Co$_3$Ga$_{16}$Y$_4$ in P4/mmm, geometry optimized at the r²SCAN level; r²SCAN + Boltzmann transport with a constant mean free path (remark: this method missed its lab check; so anisotropic that a polycrystal's value can lie far from the mean); Hall carrier density at 295 K from the absolute value of the average Hall coefficient: 0.559 ×10²² cm⁻³; Hall mobility μ$_H$ at 295 K per nanometer of mean free path: 2.81 cm2/V·s
defect of charge +2 consisting of holes self-trapped as a peroxide in an amorphous oxide of indium, gallium and zinc in the atomic ratio 10:1:1, on atoms within a few Å of an O site at the top of the valence band, originally bonded to Ga at 1.90 Å, Zn at 2.07 Å, In at 2.20 Å, In at 2.27 Å, Fermi level at the conduction band minimum, against the perfect film; DD-PBE0 (remark: a learned potential made the glass; not checked against measurements, and a related check on crystals missed; one site in one model); energy required to form the defect in charge state +2: 2.47 eV
scandium trialuminide in Pm$\bar{3}$m, boron substitutional on aluminum (BAl); r2SCAN meta-GGA; relaxation volume in a 216-site supercell: -8.6 Å3; nearest defect atom–Al distance: 2.46 Å; off-center displacement of the B defect atom: 0.57 Å; Bader charge on the B point-defect atom: -2.01 e
chlorine–rhenium neutral-atom pair in isolation, projectile: Cl, target: Re at rest, energy: lab frame, scattering: classical, potential: repulsive part, state: lowest found; scalar-relativistic r²SCAN (remark: not checked against measurements); nuclear stopping cross-section S$_n$(E) at E = 119 eV: 131 eV Å²; nuclear stopping cross-section S$_n$(E) at E = 357 eV: 247 eV Å²; nuclear stopping cross-section S$_n$(E) at E = 1190 eV: 442 eV Å²; nuclear stopping cross-section S$_n$(E) at E = 3571 eV: 683 eV Å²
free-standing (011) slab of polar orthorhombic (Pca21) ZrO$_2$ with 8 cation layers, polar axis [001], adsorbed species: OH⁻ (positive face) and H⁺ (negative face), 2 each per 38 Å²; r²SCAN+rVV10 (remark: not checked against measurements; includes the effect of the field from its faces' net charge; rough, as the bare film leaves this phase); reaction energy ΔE per +/− charge pair deposited on the surfaces of the adsorbate-free slab, with H$_2$O as reactant (negative if downhill): -1.077 eV
clean ruthenium (0001) surface, reaction Ru(chd)(CO)3 → Ru(chd)(CO)3* (between the inhibitors; Ru(chd)(CO)3 = tricarbonyl(1,3-cyclohexadiene)ruthenium) at a full inhibitor layer of (dimethylamino)trimethylsilane (bound by SiMe3(NMe2) → SiC5H14N* + ½ H2; 1.9 per nm²), 1.57 nm² surface unit cell, gas-phase pressure of 10 Pa; transition-state theory on r²SCAN+rVV10 (remark: not checked against measurements; from a constrained structure, not a true saddle; the inhibitors move aside, over an unknown barrier; the top may be a constrained point on the way into the layer; with estimated vibrations); log10 of the pre-exponential factor for the reaction from the adsorbed state in s⁻¹ at 250 °C: 12.0; log10 of the first-order rate constant for reaction of the adsorbed species, in s⁻¹, at 250 °C: 12.3
β-phase Si$_3$N$_4$(0001) with surface group densities of 6.0 nm⁻² (NH$_2$) and 6.0 nm⁻² (NH), reaction N-ZrCl3* + NH3 → N-ZrCl2(NH2)* + HCl (co-reactant's ligand exchange; following N-H* + ZrCl4 → N-ZrCl3* + HCl; the grafted Zr is bonded to one N and three NH2 of the surface), 1.50 nm² simulation cell; RPBE//r²SCAN+rVV10 (remark: not checked against measurements); pre-reaction adsorption energy, negative when bound: -0.20 eV; energy of reaction between isolated reactants and isolated products: 1.27 eV; reaction energy from separated reactants to separated products, best site found: 1.21 eV; product-complex energy relative to the separated reactants (products adsorbed, not yet desorbed): 1.06 eV; desorption energy of the gas-phase product: 0.20 eV
gaseous Ti(OEt)4, name: tetraethoxotitanium; binary-encounter-Bethe (BEB) theory on Hartree-Fock orbitals with an ωB97M-V threshold (remark: not checked against measurements; Hartree-Fock's electronic state may differ from DFT's); peak value of the total electron ionisation cross-section Q$_{ion}$: 29.6 Å²; electron energy at which the ionization cross section peaks: 84 eV
gaseous Si(SH)3, name: tris(sulfanyl)silicon; ωB97M-V//ωB97X-D3(BJ); proportion of Si 3p character in the extra electron's orbital in the optimised anion structure: 39 %; proportion of S 3p character in the extra electron's orbital in the optimised anion structure: 30 %; proportion of Si 3s character in the extra electron's orbital in the optimised anion structure: 23 %; proportion of H 1s character in the extra electron's orbital in the optimised anion structure: 5 %; √⟨r²⟩ of the excess-electron orbital at the anion's equilibrium structure: 2.1 Å
gas-phase dissociative electron attachment e⁻ + WO2(NEtMe)2 → WO(NEtMe)2⁻ + O; B2GP-PLYP-D3(BJ)//ωB97X-D3(BJ) (remark: not checked against measurements); thermodynamic threshold energy at 0 K: 7.12 eV
AlN (wurtzite), Lu content 50% of cation sites, zero stress, single Al$_{24}$Lu$_{24}$N$_{48}$ SQS, monodomain state; HSE06 hybrid DFT (remark: not checked against measurements); e$_{33}$: 2.74 C m⁻²; e$_{31}$: -0.66 C m⁻²; e$_{15}$: -0.16 C m⁻²; effective piezoelectric stress coefficient e$_{31}$,f of a clamped film: -2.67 C m⁻²
the gas-phase reaction IrCp(CO)(CNMe) → IrCp(CNMe) + CO, CNMe: methyl isocyanide; PBE0-D3(BJ); r(Ir-C), leaving ligand, reactant geometry: 1.831 Å; total Wiberg-Mayer bond order to the leaving ligand: 1.18; relaxed stretching force constant of the bond being broken: 453 N/m; Bader fragment charge of the leaving ligand before dissociation: -0.22 e; electronic dissociation energy to unrelaxed fragments: 336 kJ/mol
Σ41 (443)[1-10] symmetric tilt grain boundary in CsCl-type RuAl; LAK + Landauer transport (remark: the same calculation in r2SCAN missed its lab check on pure metals' clean boundaries); areal resistance: 1.44 fΩ m²; mean electron reflection probability: 66.5 %; Landauer conductance per unit area: 0.4633 ×10¹⁵ S/m²
single Co atom on free-standing graphene with an N-doped divacancy (4 rim C atoms replaced by N), at its adsorption site; r²SCAN+rVV10; QTAIM charge of Co: 1.10 e; Hirshfeld magnetic moment of Co: 1.01 μB; total magnetic moment: 1 μB; shortest Co–N distance d$_{min}$: 1.88 Å
P42/nmc Hf$_{0.5}$Zr$_{0.5}$O$_2$ containing 12.5 cation% Al, 6.25 cation% Ge and compensating vacancies on 3.12% of O sites, stress-free, Hf$_{13}$Zr$_{13}$Al$_4$Ge$_2$O$_{62}$ SQS supercell, one configuration; DFT (PBEsol) (remark: not checked against measurements; the tetragonal cell is distorted, and is tetragonal only on average); pseudocubic lattice parameter, shortest axis: 5.016 Å; median of the three pseudocubic lattice parameters: 5.020 Å; largest pseudocubic lattice parameter: 5.169 Å
hydroxylated α-cristobalite SiO$_2$(101) (single silanols, 4.9 OH/nm²), Ta atom (in C6H19N3OTa; bonded to 3 N and O, and to O of the surface) of the adsorbed product of the step O-Ta(NMe2)4* + H2O → O-Ta(NMe2)3(OH)* + HNMe2 (earlier: Ta(NMe2)5 binds at O-H and loses NMe2 as HNMe2), 0.61 nm⁻² coverage; PBEsol ΔSCF on r²SCAN+rVV10 geometries (remark: its lab check passed, but had no case like this; its calibration, in a metal, may not carry over; the product may have lower forms; less sure for a transition metal in a compound); binding energy E$_b$ of the tantalum 4f7/2 level with respect to the vacuum level of the surface without adsorbates (calibrated to one measured line): 30.23 eV